First-principles data

LAK on r2SCAN geometries run on amorphous mixed oxide of indium, gallium and zinc in the atomic proportions 4:1:1, In atom (bonded to 5 O; 3.44 Å from the defect) at an O vacancy holding one H (charge -1; as H on metal; the missing O was bonded to 4 In; nearest metals Ga at 1.7 Å, In at 1.7 Å, In at 1.8 Å, In at 3.2 Å and Zn at 3.6 Å) (remark: such values missed their lab check, which had only other elements; a learned potential made the glass; it may ionize in a larger cell; metals trap two of the electrons, and in HSE06 such forms are almost never as stable as charge +1) finished: ¹¹⁵In quadrupolar coupling constant C_Q = 168 MHz
rev-vdW-DF2 run on fragmentation of surface-bound SiI3N(CH3)2 into N(CH3)2 and SiI3 adsorbates on ZrSi2(021) (Si as the terminating layer, unit cell edges c < a < b) (remark: this method missed its lab check; the path may rise further; only an estimate, as no saddle converged) finished: E_TS − E_IS, with the adsorbed reactant as initial state = 0.05 eV, apparent activation energy relative to the gas-phase reactant = -1.02 eV
HSE06 run on fluorine-on-oxygen substitutional defect in amorphous indium-gallium-zinc oxide (In:Ga:Zn molar ratio of 3:1:1), O site with Zn–O = 1.92 Å and In–O = 2.06, 2.08 Å before defect formation, E_F = E_CBM, chemical potentials from ½F2 and ½O2 (remark: a learned potential made the glass; not checked against measurements; one site in one model; the ion has left its site, so it's more like an interstitial near a neutral vacancy) finished: E_f (q = -1) = -0.24 eV
DD-RSH-CAM run on ceria (cerium(IV) oxide), Ga_Ce defect finished: Ga–O nearest-neighbour bond length for charge -1 = 1.94 Å, off-centre displacement of the Ga atom at charge -1 = 0.00 Å
LAK ΔSCF on r2SCAN geometries run on low-density a-InGaZnO4 (ρ = 4.75 g/cm³), Ga atom (neighbours O at 1.84, 1.84 and 1.87 Å; H at 1.56 Å; nearest metal In at 2.99 Å; 1.56 Å from the defect) at interstitial H (charge -1; as H on metal; nearest metals Ga at 1.6 Å, Ga at 2.0 Å, Ga at 2.8 Å, Zn at 3.3 Å and In at 3.4 Å) (remark: not checked against measurements; a learned potential made the glass; usually not the lowest form at this charge; without the cell's charged background, about 0.2 eV higher per unit of positive charge) finished: Ga 2p chemical shift in binding energy, referenced to the average of all Ga sites in the defect-free film = -0.32 eV
PBE0-D3(BJ)//ωB97X-D3(BJ) run on gas-phase dissociative ionization e⁻ + Mo(CO)5(PMe3) → Mo(CO)5⁺ + PMe3 + 2 e⁻ (remark: not checked against measurements) finished: 0 K thermochemical threshold energy = 10.37 eV
r2SCAN+rVV10//rev-vdW-DF2 run on reaction Cu(cod)* → Cu(cyclo[CCH2CH2CHCHCH2CH2CH])* + H* on Al-terminated θ-CuAl2(001), cod: 1,5-cyclooctadiene (remark: this method puts whole depositions too far uphill; the surface itself rearranges) finished: energy of reaction with all species adsorbed separately = 0.52 eV
ωB97X-D3(BJ) run on gas-phase reaction WF6 + Si(OOH)(OSiH3)3 → W(OOSi(OSiH3)3)F5 + HF, second reactant: a molecular model of a hydroperoxide; surface modeled: silica finished: new W–O bond length in the first product = 1.86 Å, MBO(W–O) for the new bond in the first product = 1.17, Hirshfeld atomic charge of tungsten in product 1 = 0.95 e, length of the newly formed H–F bond in the second product = 0.93 Å, Mayer bond order (MBO) of the newly formed H–F bond in the second product = 0.97
RPBE//rev-vdW-DF2 run on PtCl2(CO)2(ad) + SiCl3(ad) → PtCl(CO)2(ad) + SiCl4(ad) on PtSi(011) (Si termination, b < a < c) (remark: this method puts whole depositions too far uphill; a pose with a barely broken bond is lower; a bond is so stretched that an adsorbate may be little more than its pieces) finished: energy of reaction with all species adsorbed separately = -0.35 eV
PBE0-D3(BJ)//ωB97X-D3(BJ) run on the gas-phase dissociative electron attachment e⁻ + IrF(CO) → Ir(CO) + F⁻ (remark: not checked against measurements) finished: 0 K thermochemical threshold energy = 0.96 eV
HSE06 on r2SCAN geometries run on amorphous In-Ga-Zn oxide (In:Ga:Zn = 1:1:2), O atom (bonded to 2 Ga and 1 Zn at 1.82 to 2.01 Å), defect-free, quenched sample 6 (remark: such values missed their lab check; a learned potential made the glass) finished: ¹⁷O quadrupolar coupling constant C_Q = 5.38 MHz
r2SCAN-D4//ωB97X-D3(BJ) run on gaseous Co(NH2NH)(CO)3 finished: singlet–triplet energy difference (triplet minus singlet) = 70.3 kJ mol⁻¹
HSE06 run on interstitial H near the interface of amorphous HfO2 on amorphous InGa3Zn2O8, 0.9 Å into the amorphous InGa3Zn2O8 from interface 2, bonded to 1 O at charge +1, bonded to 1 Hf + 2 Zn at charge -1 (remark: one site in one model) finished: net spin moment, q = -1 = 0.00 Bohr magnetons, shortest bond distance from the H atom, to a neighbouring Zn, charge state -1 = 1.747 Å, IAO-based partial atomic charge on H at total charge -1 = -0.53 e
ωB97M-V//ωB97X-D3(BJ) run on gas-phase ion-pair formation e⁻ + GaH3(NHMe2) → GaH2(NHMe2)⁺ + H⁻ + e⁻ (remark: not checked against measurements) finished: 0 K thermochemical threshold energy = 8.14 eV
r2SCAN run on single hydrogen atom at an oxygen vacancy site in amorphous In-Ga-Zn oxide, cation ratio In:Ga:Zn = 3:1:2, q = -1, H–In = 1.81 Å, nearest O at 2.69 Å from H (remark: a learned potential made the glass; this method's wavenumbers just missed their lab check) finished: highest H vibrational frequency in the harmonic approximation = 1540 cm-1, Bader net charge on hydrogen = -0.46 e
r2SCAN+rVV10 run on Ti(OiPr)4 adsorbed on hydroxylated monoclinic HfO2(-111), with 2.3 terminal OH, 2.3 bridging OH and 2.3 H2O per nm², coverage 0.57 per nm², intact (remark: not checked against measurements; a bond of the surface opens) finished: E_ads (negative for stable adsorption) = -2.59 eV
scalar-relativistic MP2 run on Be–Fe pair (neutral atoms, isolated), ΔE = E_pair − ΣE_atom, lowest electronic state identified (remark: not checked against measurements) finished: interaction energy at a separation of 0.1 Å = 7556.2 eV, interaction energy at a separation of 0.125 Å = 5293.0 eV, interaction energy at a separation of 0.15 Å = 3886.4 eV, interaction energy at a separation of 0.2 Å = 2260.7 eV, interaction energy at a separation of 0.25 Å = 1397.4 eV, interaction energy at a separation of 0.3 Å = 907.3 eV
PBE0-D3(BJ)/SMD//B3LYP-D4 run on aqueous-phase reaction between B(OH)2(NHBH2) and H3PO4 giving P(O)(OH)2(OB(OH)2) and BH2(NH2), un-ionized molecules at 1 M in pure water, without explicit solvation (remark: checked against only a few measurements) finished: reaction free energy at 25 °C = -26.2 kJ mol⁻¹
HSE06 (relaxed in HSE06) run on self-trapped holes (a peroxide at charge +2) in amorphous In-Ga-Zn oxide (In:Ga:Zn = 5:1:6), on atoms within a few Å of an O site at the top of the valence band, originally bonded to Ga at 1.88 Å, Zn at 2.00 Å, In at 2.15 Å, Zn at 2.17 Å (remark: a learned potential made the glass; not checked against measurements, and a related check on crystals missed; one site in one model) finished: (0/+1) CTL below the CBM = 1.95 eV, (0/+1) CTL above the VBM = 0.27 eV
RPBE//rev-vdW-DF2 run on reaction Ni(EtCp)2* → Ni(cyclo[C(CHCH3)CHCHCHCH])(EtCp)* + H* on Ni/Si-terminated NiSi(111) finished: E_TS − E_IS, with the adsorbed reactant as initial state = 0.81 eV, apparent activation energy relative to the gas-phase reactant = 0.22 eV
r2SCAN run on amorphous In-Ga-Zn oxide (In:Ga:Zn = 2:1:3), In atom (bonded to 6 O; 3.07 Å from the defect) at interstitial H (charge -1; as H on metal; nearest metals Zn at 1.6 Å, Zn at 1.7 Å, In at 2.9 Å, In at 3.1 Å and Zn at 3.3 Å) (remark: not checked against measurements; a learned potential made the glass; usually not the lowest form at this charge; without the cell's charged background, about 0.2 eV higher per unit of positive charge; with the core hole its sign may differ) finished: In 1s XPS binding energy shift (initial-state approximation) referenced to the mean of all In sites in the defect-free film = 0.17 eV, initial-state In 1s core-level binding energy shift relative to the same atom in the defect-free structure = 0.14 eV
PBE0-D3(BJ)//ωB97X-D3(BJ) run on gaseous VF5, name: vanadium pentafluoride (remark: not checked against measurements) finished: vertical ionisation energy (VIE) = 14.63 eV, IE_ad = 12.94 eV, E(neutral) − E(anion) with both at the neutral equilibrium geometry = 3.65 eV, adiabatic electron affinity E_ea = 4.22 eV, vertical detachment energy of the anion = 4.76 eV
RPBE at r2SCAN's lattice run on α-quartz silicon(IV) oxide (space group P3221), H_i-Sn_Si pair, charge -1, C1 symmetry, local vibrational mode: the highest of 2, mainly a stretch of O-H (remark: rough, as the stretch pulls hard on its neighbours) finished: harmonic vibrational frequency (72-site supercell, single k-point) = 3013 cm-1
a collision-limit estimate on ωB97M-V//PBE0-D3(BJ) run on gas-phase reaction SiEt3 → SiEt2 + Et (remark: not checked against measurements) finished: log10(k∞,max/s⁻¹) at 200 °C = -6.5, log10(k∞,max/s⁻¹) at 300 °C = -1.9, log10(k∞,max/s⁻¹) at 400 °C = 1.3